| Compound | Symmetry | System | Theory | Remark | Calculated band gap [eV] |
|---|---|---|---|---|---|
| CaO2 (calcium oxide) | Pna21 | (0 1 0) slab, 7.2 Å film | HSE06 | - | 3.96 |
| RbH2OF(0 1 0) surface | Pnma | 8.3 Å film | r2SCAN | - | 5.97 |
| LaAg4Al2 intermetallic | I4/mmm | (1 0 0) slab, 7.0 Å film | HSE06 | - | 0.00 |
| Mo4C3 (molybdenum carbide) | R3m | - | HSE06 | - | 0.00 |
| Pb2CdSnSe4 | R3m | (11-20) surface, 4.2 Å film | HSE12 | - | 2.43 |
| IrPTe | Pmn21 | - | WC | - | 0.27 |
| MgCdCu2O4 (magnesium cadmium copper oxide) | Cmmm | - | HSE06 | doubtful: a missing or small moment may come from starting with too little spin, or none | 0.00 |
| CaRhSi | P4/nmm | - | HSE06 | - | 0.00 |
| Au2SnSb | R3m | (11-20) surface, 4.1 Å film | HISS+SOC | - | 0.00 |
| ZrIrCoZn intermetallic | F-43m | (1 1 0) slab, 10.8 Å film | HISS+SOC | - | 0.00 |
| Mg3Lu2ScN3O3 | C2/m | - | HISS | - | 2.59 |
| Ag2PdO2 | Immm | - | r2SCAN | - | 0.24 |